DFT results

* gaseous triplet CuH(SiHCl2)I: ωB97X-D3(BJ) (remark: a species has a lower, rearranged form; a species is a high-lying triplet, not what would really form) dipole moment 0.84 D
* isolated neutral C–Mo atom pair, most stable electronic state found, plus sign indicates excess positive charge on the Mo side: scalar-relativistic r²SCAN dipole moment (1.5 Å apart) 4.97 D
* gaseous Ga(OEt)2, name: diethoxogallium: ωB97M-V without VV10//ωB97X-D3(BJ) dipole moment 2.23 D
* gaseous CHClI2, name: chlorodiiodomethane: ωB97M-V without VV10//ωB97X-D3(BJ) dipole moment 0.79 D
* isolated neutral Cr–Zn atom pair, most stable electronic state found, plus sign indicates excess positive charge on the Zn side: scalar-relativistic r²SCAN dipole moment (0.25 Å apart) 0.10 D, dipole moment (0.3 Å apart) 0.15 D, dipole moment (0.35 Å apart) -2.20 D, dipole moment (0.4 Å apart) -4.05 D, dipole moment (0.45 Å apart) -3.21 D, dipole moment (0.5 Å apart) -2.65 D
* gaseous ZnEtF, name: ethylfluorozinc: ωB97M-V without VV10//ωB97X-D3(BJ) dipole moment 3.01 D
* gaseous MoCp(OMe), name: (cyclopentadienyl)(methoxo)molybdenum: ωB97M-V without VV10//ωB97X-D3(BJ) dipole moment 0.34 D
* gaseous MoFCl5, name: pentachlorofluoromolybdenum: ωB97M-V without VV10//ωB97X-D3(BJ) dipole moment 0.87 D
* isolated neutral N–Ga atom pair, most stable electronic state found, plus sign indicates excess positive charge on the Ga side: scalar-relativistic r²SCAN dipole moment (0.125 Å apart) -2.14 D, dipole moment (0.15 Å apart) -1.52 D, dipole moment (0.2 Å apart) -0.29 D, dipole moment (0.25 Å apart) 0.79 D, dipole moment (0.3 Å apart) 1.89 D, dipole moment (0.35 Å apart) 2.46 D
* an isolated pair of neutral As and Ir atoms, lowest electronic state found, positive if the Ir end is positive: scalar-relativistic r²SCAN dipole moment (1.4 Å apart) -0.93 D, dipole moment (1.5 Å apart) -0.67 D, dipole moment (1.6 Å apart) -0.52 D, dipole moment (1.8 Å apart) -0.40 D, dipole moment (2 Å apart) -0.34 D
* an isolated pair of neutral Mn and Lu atoms, lowest electronic state found, positive if the Lu end is positive: scalar-relativistic r²SCAN dipole moment (2.2 Å apart) 1.17 D
* gaseous BMe2(Me-amd), Me-amd: N,N'-dimethylacetamidinato: PBE0-D3(BJ) dipole moment 3.77 D, HOMO energy -6.20 eV, theoretical HOMO-LUMO gap 5.84 eV, zero-point energy 551.5 kJ/mol, standard entropy at 298 K 455 J/(mol K), harmonic wavenumber of the strongest infrared band 1635 cm-1
* isolated neutral Li–V atom pair, most stable electronic state found, plus sign indicates excess positive charge on the V side: scalar-relativistic r²SCAN dipole moment (2.2 Å apart) -1.95 D
* gaseous B(GeH3)Cl2, name: dichloro(germyl)borane: ωB97M-V without VV10//ωB97X-D3(BJ) dipole moment 0.35 D
* gaseous Ir(allyl)(CO)3, name: (allyl)tricarbonyliridium: ωB97M-V without VV10//ωB97X-D3(BJ) dipole moment 1.83 D
* gaseous In(C13H20N2O2)Cl (C13H20N2O2 has SMILES CC([O-])=CC(C)=NCCCN=C(C)C=C(C)[O-]), from the crystal with space group P-1, 4 formula units per primitive cell: rev-vdW-DF2 dipole moment 6.70 D, mean In-Cl bond length 2.384 Å, mean In-O bond length 2.138 Å, mean In-N bond length 2.213 Å
* gaseous Ta2(NEt2)4Cl6, from the crystal with space group P-1, 2 formula units per primitive cell: rev-vdW-DF2 dipole moment 0.00 D, mean Ta-Cl bond length 2.487 Å, mean Ta-N bond length 1.969 Å
* gaseous NI3, name: nitrogen triiodide: ωB97M-V without VV10//ωB97X-D3(BJ) dipole moment 0.69 D
* isolated neutral Hf–W atom pair, most stable electronic state found, plus sign indicates excess positive charge on the W side: scalar-relativistic r²SCAN dipole moment (0.4 Å apart) -2.20 D, dipole moment (0.45 Å apart) 0.95 D, dipole moment (0.5 Å apart) -0.44 D, dipole moment (0.6 Å apart) 0.45 D, dipole moment (0.7 Å apart) 0.32 D, dipole moment (0.8 Å apart) 0.13 D
* gaseous CF3COOH, name: trifluoroacetic acid: ωB97M-V without VV10//ωB97X-D3(BJ) dipole moment 2.18 D, mean static electronic polarizability 5.37 Å³
* gaseous Ti(C9H13)(C5H5)Cl2 (C9H13 has SMILES CCCCc1ccc[cH-]1), from the crystal with space group Pna21, 4 formula units per primitive cell, hypothetical packing copied from the Zr analogue: rev-vdW-DF2 dipole moment 4.33 D, mean Ti-Cl bond length 2.331 Å, mean Ti-C bond length 2.406 Å
* gaseous Al(CH3)Br2: PBE0-D3(BJ) dipole moment 1.90 D, HOMO energy -8.40 eV, theoretical HOMO-LUMO gap 7.28 eV, zero-point energy 99.7 kJ/mol, standard entropy at 298 K 352 J/(mol K)
* gaseous In(SiHCl2)Cl2: ωB97X-D3(BJ) dipole moment 2.81 D
* gaseous Li(hfac), hfac: hexafluoroacetylacetonato: PBE0-D3(BJ) dipole moment 4.07 D, HOMO energy -7.50 eV, theoretical HOMO-LUMO gap 5.20 eV, zero-point energy 179.9 kJ/mol, standard entropy at 298 K 455 J/(mol K), harmonic wavenumber of the strongest infrared band 1191 cm-1
* gaseous W(SiH3O)(OH)Cl2: ωB97X-D3(BJ) dipole moment 2.24 D
* isolated neutral S–Se atom pair, most stable electronic state found, plus sign indicates excess positive charge on the Se side: scalar-relativistic r²SCAN dipole moment (1.1 Å apart) 0.12 D, dipole moment (1.2 Å apart) 0.04 D, dipole moment (1.3 Å apart) 0.04 D, dipole moment (1.4 Å apart) 0.09 D, dipole moment (1.5 Å apart) 0.17 D, dipole moment (1.6 Å apart) 0.26 D
* gaseous Cu(Me-amd), Me-amd: N,N'-dimethylacetamidinato: PBE0-D3(BJ) dipole moment 0.30 D, HOMO energy -5.13 eV, theoretical HOMO-LUMO gap 3.56 eV, zero-point energy 341.4 kJ/mol, standard entropy at 298 K 403 J/(mol K), harmonic wavenumber of the strongest infrared band 1577 cm-1
* isolated neutral Xe–Os atom pair, most stable electronic state found, plus sign indicates excess positive charge on the Os side: scalar-relativistic r²SCAN dipole moment (1.5 Å apart) -0.30 D, dipole moment (1.6 Å apart) -0.35 D, dipole moment (1.8 Å apart) -0.04 D, dipole moment (2 Å apart) -0.61 D, dipole moment (2.2 Å apart) -0.93 D, dipole moment (2.4 Å apart) -3.46 D
* isolated neutral Na–Rb atom pair, most stable electronic state found, plus sign indicates excess positive charge on the Rb side: scalar-relativistic r²SCAN dipole moment (0.2 Å apart) -0.17 D, dipole moment (0.25 Å apart) 0.13 D, dipole moment (0.3 Å apart) 2.35 D, dipole moment (0.35 Å apart) 2.80 D, dipole moment (0.4 Å apart) 3.18 D, dipole moment (0.45 Å apart) 3.39 D
* gaseous TiCl(OH)3, name: chlorotrihydroxotitanium: ωB97M-V without VV10//ωB97X-D3(BJ) dipole moment 3.59 D
* gaseous NbHCl4: ωB97X-D3(BJ) dipole moment 0.23 D
* isolated neutral H–Al atom pair, most stable electronic state found, plus sign indicates excess positive charge on the Al side: scalar-relativistic r²SCAN dipole moment (0.25 Å apart) -0.14 D, dipole moment (0.3 Å apart) -0.13 D, dipole moment (0.35 Å apart) -0.10 D, dipole moment (0.4 Å apart) -0.08 D, dipole moment (0.45 Å apart) -0.06 D, dipole moment (0.5 Å apart) -0.05 D